Calculated properties

| formula | space group | case | theory | remark | result |
|---|---|---|---|---|---|
| amorphous InGaZnO4 of low density (4.75 g/cm³) | - | O atom (bonded to 2 Ga and 1 Zn; 2.78 Å from the defect) at an O vacancy holding one H (charge +1; as H on metal; the missing O was bonded to 1 In, 2 Ga and 1 Zn; nearest metals Ga at 1.9 Å, Ga at 2.2 Å, In at 2.3 Å, Zn at 2.5 Å and Ga at 3.0 Å) | HSE06 on r²SCAN geometries | such values missed their lab check; a learned potential made the glass | ¹⁷O quadrupole coupling C_Q (eQV_zz/h) 5.92 MHz |
| second intermediate in the aqueous cleavage of the Zr-O bond of Zr(OH)3-OSi(OH)3 (a cluster model of a silicate of Zr) by H2O2 (keeping its O-O bond) | - | 3 further explicit waters, etchant at 1 mol/L, a path on which the metal first binds the new group; at this point: with the bond whole and a new group other than water on the metal | ωB97M-V/SMD//B3LYP-D4 | - | Zr–O(leaving group) Wiberg bond index 0.54; partial charge on the central Zr from IAO population analysis 1.70 e; IAO atomic charge on the departing O atom -1.00 e |
| reaction Al(C2H5)(acac)* → Al(acac)* + C2H5* on Al/Sc-terminated Al3Sc(111) | - | acac: acetylacetonate | RPBE//rev-vdW-DF2 | - | E_a from the adsorbed reactant 0.55 eV |
| MgO | - | P-on-O substitution (PO), net spin 1 μB at charge 0 and 0 μB at charge -1 | r2SCAN | such values missed their lab check | FWHM at 0 K of the luminescence from electron capture by a centre of charge 0 0.64 eV |
| vacuum-separated HfO2 (001) slab containing 6 cation layers and constructed from the monoclinic structure (space group P21/c) | - | 2×1 cell, bare, doped with 2 Gd for Hf and 1 O vacancy per 53 Å² cell, dopants in the outermost cation layer | LDA on r²SCAN+rVV10 geometries | not checked against measurements; includes a lasting rearrangement of the host | solution energy relative to bixbyite Gd2O3 and monoclinic HfO2 -0.496 eV per Gd; change in vacuum-level offset upon doping (face nearer the dopants minus far face) -1.17 eV |
| aqueous conversion of [Sb(C2H3O2)(OH)2(H2O)] (seesaw, singlet, ligand bound by 1 carboxyl O) to [Sb(C2H3O2)(OH)2] (trigonal pyramidal, singlet, ligand bound by 1 carboxyl O) | - | balanced by liquid water; ligand, in any protonation state: acetate | LC-ωPBE-D3(BJ)/SMD//B3LYP-D4 with no outer waters | not checked against measurements | standard Gibbs energy change at 25 °C -9.8 kJ/mol |
| In_3 adsorbed on the (2×2) O(hcp)/Ru(0001) surface at 0.25 ML O coverage | - | lowest form found, unreacted with the surface | PBEsol | the same calculation in r2SCAN+rVV10 missed its lab check | binding energy per atom relative to isolated adatoms (positive = bound) 0.15 eV; energy cost of splitting off one atom as an isolated adatom 0.24 eV; mean adsorption energy per atom relative to free atoms (positive = exothermic) 3.25 eV |
| AlRu | Pm-3m | randomly distributed substitutional S on Al sites, 11.8 per 100 lattice sites, or 24% of the Al sites | PBEsol | - | RMS atomic displacement from lattice sites 0.16 Å; largest principal strain against the perfect crystal at equal volume (in any cell, uncertain by up to 2 points) 2.0 % |